Calculated properties

compound & space group & case & theory & remark & result \\
\hline
SrLi$_{2}$Ni & Cmcm & - & PBEsol & - & lowest optical phonon frequency at Γ (imaginary shown as negative) 55.19 cm-1 \\
C$_{2}$As$_{2}$O$_{6}$S$_{2}$ & C2/c & P = 6 GPa & r2SCAN+D3(BJ) & without LO-TO splitting & top zone-centre optical mode 1615 cm-1 \\
Hf$_{2}$Co$_{7}$ & C2/m & - & HSEsol & - & magnetization M 1.16 μB per atom \\
MnAlSn & P4/nmm & spins 90° spiral & PBEsol & - & magnetization M 0.00 μB per atom \\
Sc2HfZr3Zn6 & I4mm & +2% biaxial strain in the (001) plane & PBEsol & - & N(E) within ~0.4 eV of E$_{F}$ 0.729 states/eV per atom; E$_{strained}$ − E$_{unstrained}$ 3.083 meV per atom; average in-plane stress (tensile positive) 1.532 GPa \\
Tl$_{2}$MgCl$_{2}$I$_{2}$ & I4/mmm & P = 1.5 GPa & PBEsol & - & C$_{33}$ 59.41 GPa; C$_{44}$ 6.81 GPa; Voigt-Reuss-Hill Poisson ratio ν$_{VRH}$ 0.322; v$_{L}$ (polycrystal) 2.892 km/s; polycrystalline transverse sound velocity 1.481 km/s; Debye temperature Θ$_{D}$ from the average sound velocity 161.0 K \\
Y$_{2}$CoNi$_{4}$Si$_{3}$ & P$\bar{4}$m2 & in the Y$_{2}$CoNi$_{4}$Ge$_{3}$ lattice & PBEsol+DMFT & - & largest local d moment surviving at long times in the paramagnet 1.220 Bohr magnetons; largest instantaneous d-shell magnetic moment 1.714 Bohr magnetons; quasiparticle mass renormalisation 2.552 \\
SrTaBiO$_{6}$ & P312 & - & PBEsol & - & average electron effective mass 0.46 m0 \\
CoIrF6 & P-3 & - & GAM & doubtful: it includes the strain energy of another functional's geometry & energy relative to the R$\bar{3}$ ordering 97.10 meV per atom \\
ZrW$_{2}$TaSi$_{4}$ & C2/m & - & PET-OMat-S (machine-learned potential) & - & formation energy -0.07 eV per atom \\
Ta3HgN & Cmcm & - & SOGGA11 & doubtful: it includes the strain energy of another functional's geometry & formation energy -0.47 eV per atom \\
TaW$_{7}$ & P4/mmm & -1% equibiaxial strain in (100) & GFN1-xTB (tight binding) & - & E$_{strained}$ − E$_{unstrained}$ 6.619 meV per atom; average in-plane stress (tensile positive) -6.733 GPa \\
CaRhCoP2 & I-4m2 & at 16 GPa & r2SCAN & - & calculated band-gap energy 0.00 eV \\
C$_{4}$H$_{12}$CuN$_{2}$O$_{4}$ & P2$_{1}$/c & P = 2 GPa & DD-r2SCANH & - & magnetization M 0.04 μB per atom \\
Y3Au2Cd3 & P-62m & - & LDA & doubtful & N(E) within ~0.2 eV of E$_{F}$ 0.829 states/eV per atom \\
Ca$_{2}$ZnSO$_{6}$ & R$\bar{3}$ & - & HSE06 & - & formation energy -1.96 eV per atom \\